First-principles data

rVV10 gives a sheet of MnAsS4 (space group C2/m) (1 layer) a cleavage energy of 0.4 J/m2.
r2SCAN+D3(BJ) gives a sheet of NbMn2S6 (space group C2/m) (1 layer) a cleavage energy of 0.4 J/m2.
HSE06+D3 predicts that a two-dimensional (2D) nanosheet of monoclinic Bi₂OS₂ (space group No. 12) (thickness of 2 layers) has a cleavage energy of 0.4 J/m2.
r2SCAN+rVV10 predicts that a two-dimensional (2D) nanosheet of orthorhombic CoFePI (space group No. 25) (1-layer) has a cleavage energy of 0.6 J/m2.
r2SCAN+D3(BJ) predicts that a two-dimensional (2D) nanosheet of rhombohedral ordered GaSe₀.₅S₀.₅ (space group No. 160) (thickness of 3 layers) has a cleavage energy of 0.3 J/m2.
r2SCAN+D4 gives a two-dimensional (2D) nanosheet of hexagonal AsSeCl (space group No. 186) (1-layer) a cleavage energy of 0.3 J/m2.
PET-OMat-S+D3(BJ) (machine-learned potential) predicts that a sheet of Bi2STeI2 (space group Pm) (3 layers) has a cleavage energy of 0.3 J/m2.
r2SCAN+D3(BJ)-ATM predicts that a two-dimensional (2D) nanosheet of monoclinic ordered PtS₀.₇₅Se₁.₂₅ (space group No. 8) (thickness of 2 layers) has a cleavage energy of 0.3 J/m2.